Formula; System; Theory; Remark; Result
the gas-phase reaction MoF2(OH)3 → MoF(OH)3 + F; -; a collision-limit estimate on PBE0-D3(BJ); not checked against measurements; "log10 of an upper bound on the high-pressure rate constant in s⁻¹ (200 °C) -29.6; log10 of an upper bound on the high-pressure rate constant in s⁻¹ (300 °C) -21.4; log10 of an upper bound on the high-pressure rate constant in s⁻¹ (400 °C) -15.7"
the gas-phase reaction GeH2(thf) → GeH2 + THF; thf: tetrahydrofuran; a collision-limit estimate on r2SCAN-D4//PBE0-D3(BJ); not checked against measurements; "log10 of an upper bound on the high-pressure rate constant in s⁻¹ (200 °C) 7.7; log10 of an upper bound on the high-pressure rate constant in s⁻¹ (300 °C) 9.3; log10 of an upper bound on the high-pressure rate constant in s⁻¹ (400 °C) 10.4"
gas-phase reaction Ga(MeCp) → Ga + MeCp; -; a collision-limit estimate on PBE0-D3(BJ); not checked against measurements; "log10 of an upper bound on the high-pressure rate constant in s⁻¹ (200 °C) -20.0; log10 of an upper bound on the high-pressure rate constant in s⁻¹ (300 °C) -13.5; log10 of an upper bound on the high-pressure rate constant in s⁻¹ (400 °C) -9.0"
gas-phase reaction Ta(NtBu)(OH)3 → Ta(NtBu)(OH)2 + OH; -; a collision-limit estimate on PBE0-D3(BJ); not checked against measurements; "log10 of an upper bound on the high-pressure rate constant in s⁻¹ (200 °C) -36.5; log10 of an upper bound on the high-pressure rate constant in s⁻¹ (300 °C) -26.8; log10 of an upper bound on the high-pressure rate constant in s⁻¹ (400 °C) -19.9"
the gas-phase reaction Sc(nacnac)3 → Sc(nacnac)2 + nacnac; nacnac: N,N'-dimethyl-2,4-pentanediiminato; a collision-limit estimate on ωB97M(2)//PBE0-D3(BJ); "not checked against measurements; the functionals disagree widely"; "log10 of an upper bound on the high-pressure rate constant in s⁻¹ (200 °C) -26.5; log10 of an upper bound on the high-pressure rate constant in s⁻¹ (300 °C) -18.0; log10 of an upper bound on the high-pressure rate constant in s⁻¹ (400 °C) -12.1"
gas-phase reaction [BeCl2]2 → 2 BeCl2; -; a collision-limit estimate on ωB97M-V//PBE0-D3(BJ); not checked against measurements; "log10 of an upper bound on the high-pressure rate constant in s⁻¹ (200 °C) 5.5; log10 of an upper bound on the high-pressure rate constant in s⁻¹ (300 °C) 7.5; log10 of an upper bound on the high-pressure rate constant in s⁻¹ (400 °C) 8.9"
the gas-phase reaction Ti(MeCp)Br3 → Ti(MeCp)Br2 + Br; -; a collision-limit estimate on ωB97M(2)//PBE0-D3(BJ); not checked against measurements; "log10 of an upper bound on the high-pressure rate constant in s⁻¹ (200 °C) -16.2; log10 of an upper bound on the high-pressure rate constant in s⁻¹ (300 °C) -10.3; log10 of an upper bound on the high-pressure rate constant in s⁻¹ (400 °C) -6.2"
gas-phase reaction GaEt3(OH2) → GaEt3 + H2O; -; a collision-limit estimate on ωB97M-V//PBE0-D3(BJ); not checked against measurements; log10 of an upper bound on the high-pressure rate constant in s⁻¹ (200 °C) 12.6
gas-phase reaction ZrCl4(NHMe2) → ZrCl4 + HNMe2; -; a collision-limit estimate on ωB97M(2)//PBE0-D3(BJ); not checked against measurements; "log10 of an upper bound on the high-pressure rate constant in s⁻¹ (200 °C) 6.2; log10 of an upper bound on the high-pressure rate constant in s⁻¹ (300 °C) 8.3; log10 of an upper bound on the high-pressure rate constant in s⁻¹ (400 °C) 9.7"
gas-phase reaction Cu(acac)(NH3) → Cu(acac) + NH3; acac: acetylacetonato; a collision-limit estimate on CCSD(T)//PBE0-D3(BJ); not checked against measurements; "log10 of an upper bound on the high-pressure rate constant in s⁻¹ (200 °C) 3.6; log10 of an upper bound on the high-pressure rate constant in s⁻¹ (300 °C) 5.9; log10 of an upper bound on the high-pressure rate constant in s⁻¹ (400 °C) 7.5"
the gas-phase reaction [LaH3]2 → 2 LaH3; -; a collision-limit estimate on ωB97M(2)//PBE0-D3(BJ); not checked against measurements; "log10 of an upper bound on the high-pressure rate constant in s⁻¹ (200 °C) -14.7; log10 of an upper bound on the high-pressure rate constant in s⁻¹ (300 °C) -8.8; log10 of an upper bound on the high-pressure rate constant in s⁻¹ (400 °C) -4.7"
gas-phase reaction Si(iPr)(OMe)3 → Si(OMe)3 + iPr; -; a collision-limit estimate on r2SCAN-D4//PBE0-D3(BJ); not checked against measurements; "log10 of an upper bound on the high-pressure rate constant in s⁻¹ (200 °C) -16.6; log10 of an upper bound on the high-pressure rate constant in s⁻¹ (300 °C) -10.2; log10 of an upper bound on the high-pressure rate constant in s⁻¹ (400 °C) -5.7"
gas-phase reaction ZnMe(iBu) → ZnMe + iBu; -; a collision-limit estimate on CCSD(T)//PBE0-D3(BJ); not checked against measurements; "log10 of an upper bound on the high-pressure rate constant in s⁻¹ (200 °C) -15.3; log10 of an upper bound on the high-pressure rate constant in s⁻¹ (300 °C) -9.3; log10 of an upper bound on the high-pressure rate constant in s⁻¹ (400 °C) -5.1"
gas-phase reaction Zr(tBu)Cl3 → ZrCl3 + tBu; -; a collision-limit estimate on CCSD(T)//PBE0-D3(BJ); not checked against measurements; "log10 of an upper bound on the high-pressure rate constant in s⁻¹ (200 °C) -9.3; log10 of an upper bound on the high-pressure rate constant in s⁻¹ (300 °C) -4.3; log10 of an upper bound on the high-pressure rate constant in s⁻¹ (400 °C) -0.7"
gas-phase reaction SnH3(tBu) → SnH3 + tBu; -; a collision-limit estimate on ωB97M(2)//PBE0-D3(BJ); not checked against measurements; "log10 of an upper bound on the high-pressure rate constant in s⁻¹ (200 °C) -8.6; log10 of an upper bound on the high-pressure rate constant in s⁻¹ (300 °C) -3.8; log10 of an upper bound on the high-pressure rate constant in s⁻¹ (400 °C) -0.4"
gas-phase reaction MoHF5 → MoF5 + H; -; a collision-limit estimate on PBE0-D3(BJ); not checked against measurements; "log10 of an upper bound on the high-pressure rate constant in s⁻¹ (200 °C) 4.6; log10 of an upper bound on the high-pressure rate constant in s⁻¹ (300 °C) 6.8; log10 of an upper bound on the high-pressure rate constant in s⁻¹ (400 °C) 8.3"
gas-phase reaction BH2(OSiMe3) → BH2 + OSiMe3; -; a collision-limit estimate on ωB97M-V//PBE0-D3(BJ); not checked against measurements; "log10 of an upper bound on the high-pressure rate constant in s⁻¹ (200 °C) -52.1; log10 of an upper bound on the high-pressure rate constant in s⁻¹ (300 °C) -39.7; log10 of an upper bound on the high-pressure rate constant in s⁻¹ (400 °C) -31.1"
gas-phase reaction GaBr3(NH3) → GaBr3 + NH3; -; a collision-limit estimate on r2SCAN-D4//PBE0-D3(BJ); not checked against measurements; "log10 of an upper bound on the high-pressure rate constant in s⁻¹ (200 °C) 3.9; log10 of an upper bound on the high-pressure rate constant in s⁻¹ (300 °C) 6.2; log10 of an upper bound on the high-pressure rate constant in s⁻¹ (400 °C) 7.8"
gas-phase reaction TaCl4(OiPr) → TaCl3(OiPr) + Cl; -; a collision-limit estimate on ωB97M(2)//PBE0-D3(BJ); not checked against measurements; "log10 of an upper bound on the high-pressure rate constant in s⁻¹ (200 °C) -24.5; log10 of an upper bound on the high-pressure rate constant in s⁻¹ (300 °C) -17.1; log10 of an upper bound on the high-pressure rate constant in s⁻¹ (400 °C) -12.0"
gas-phase reaction P(SMe)3 → P(SMe)2 + SMe; -; a collision-limit estimate on r2SCAN-D4//PBE0-D3(BJ); not checked against measurements; "log10 of an upper bound on the high-pressure rate constant in s⁻¹ (200 °C) -7.5; log10 of an upper bound on the high-pressure rate constant in s⁻¹ (300 °C) -2.9; log10 of an upper bound on the high-pressure rate constant in s⁻¹ (400 °C) 0.3"
gas-phase reaction MoCl(NH2)4 → Mo(NH2)4 + Cl; -; a collision-limit estimate on r2SCAN-D4//PBE0-D3(BJ); not checked against measurements; "log10 of an upper bound on the high-pressure rate constant in s⁻¹ (200 °C) -25.0; log10 of an upper bound on the high-pressure rate constant in s⁻¹ (300 °C) -18.0; log10 of an upper bound on the high-pressure rate constant in s⁻¹ (400 °C) -13.0"
gas-phase reaction YCp2Cl → YCp2 + Cl; -; a collision-limit estimate on PBE0-D3(BJ); not checked against measurements; "log10 of an upper bound on the high-pressure rate constant in s⁻¹ (200 °C) -42.0; log10 of an upper bound on the high-pressure rate constant in s⁻¹ (300 °C) -31.8; log10 of an upper bound on the high-pressure rate constant in s⁻¹ (400 °C) -24.6"
the gas-phase reaction GaH2(iBu) → GaH2 + iBu; -; a collision-limit estimate on PBE0-D3(BJ); not checked against measurements; "log10 of an upper bound on the high-pressure rate constant in s⁻¹ (200 °C) -13.0; log10 of an upper bound on the high-pressure rate constant in s⁻¹ (300 °C) -7.5; log10 of an upper bound on the high-pressure rate constant in s⁻¹ (400 °C) -3.5"
gas-phase reaction SbMe2(OMe) → SbMe2 + OMe; -; a collision-limit estimate on PBE0-D3(BJ); not checked against measurements; "log10 of an upper bound on the high-pressure rate constant in s⁻¹ (200 °C) -11.8; log10 of an upper bound on the high-pressure rate constant in s⁻¹ (300 °C) -6.6; log10 of an upper bound on the high-pressure rate constant in s⁻¹ (400 °C) -2.9"
gas-phase reaction Si(nPr)(NMe2)3 → Si(NMe2)3 + nPr; -; a collision-limit estimate on ωB97M(2)//PBE0-D3(BJ); not checked against measurements; "log10 of an upper bound on the high-pressure rate constant in s⁻¹ (200 °C) -20.6; log10 of an upper bound on the high-pressure rate constant in s⁻¹ (300 °C) -13.3; log10 of an upper bound on the high-pressure rate constant in s⁻¹ (400 °C) -8.2"
the gas-phase reaction Mo(C4H6)(CO)4 → Mo(CO)4 + butadiene; C4H6: butadiene; a collision-limit estimate on r2SCAN-D4//PBE0-D3(BJ); not checked against measurements; "log10 of an upper bound on the high-pressure rate constant in s⁻¹ (200 °C) -2.3; log10 of an upper bound on the high-pressure rate constant in s⁻¹ (300 °C) 1.6; log10 of an upper bound on the high-pressure rate constant in s⁻¹ (400 °C) 4.2"
gas-phase reaction Zr(MeCp)2Me(OMe) → Zr(MeCp)2(OMe) + Me; -; a collision-limit estimate on ωB97M(2)//PBE0-D3(BJ); not checked against measurements; "log10 of an upper bound on the high-pressure rate constant in s⁻¹ (200 °C) -9.4; log10 of an upper bound on the high-pressure rate constant in s⁻¹ (300 °C) -4.5; log10 of an upper bound on the high-pressure rate constant in s⁻¹ (400 °C) -1.2"
gas-phase reaction InCl2(NSi2H6) → InCl2 + NSi2H6; NSi2H6: disilylamido; a collision-limit estimate on CCSD(T)//PBE0-D3(BJ); not checked against measurements; "log10 of an upper bound on the high-pressure rate constant in s⁻¹ (200 °C) -16.2; log10 of an upper bound on the high-pressure rate constant in s⁻¹ (300 °C) -10.0; log10 of an upper bound on the high-pressure rate constant in s⁻¹ (400 °C) -5.6"
gas-phase reaction [Sn(NEt2)2]2 → 2 Sn(NEt2)2; -; a collision-limit estimate on PBE0-D3(BJ); not checked against measurements; "log10 of an upper bound on the high-pressure rate constant in s⁻¹ (200 °C) 7.7; log10 of an upper bound on the high-pressure rate constant in s⁻¹ (300 °C) 9.9; log10 of an upper bound on the high-pressure rate constant in s⁻¹ (400 °C) 11.5"
gas-phase reaction BiH2(SiH3) → BiH2 + SiH3; -; a collision-limit estimate on r2SCAN-D4//PBE0-D3(BJ); not checked against measurements; "log10 of an upper bound on the high-pressure rate constant in s⁻¹ (200 °C) -5.1; log10 of an upper bound on the high-pressure rate constant in s⁻¹ (300 °C) -1.2; log10 of an upper bound on the high-pressure rate constant in s⁻¹ (400 °C) 1.5"
gas-phase reaction BCl2(NEt2) → BCl2 + NEt2; -; a collision-limit estimate on r2SCAN-D4//PBE0-D3(BJ); not checked against measurements; "log10 of an upper bound on the high-pressure rate constant in s⁻¹ (200 °C) -32.8; log10 of an upper bound on the high-pressure rate constant in s⁻¹ (300 °C) -23.6; log10 of an upper bound on the high-pressure rate constant in s⁻¹ (400 °C) -17.1"
gas-phase reaction TiF4(NH2Me) → TiF4 + MeNH2; -; a collision-limit estimate on PBE0-D3(BJ); not checked against measurements; "log10 of an upper bound on the high-pressure rate constant in s⁻¹ (200 °C) 8.4; log10 of an upper bound on the high-pressure rate constant in s⁻¹ (300 °C) 10.0; log10 of an upper bound on the high-pressure rate constant in s⁻¹ (400 °C) 11.1"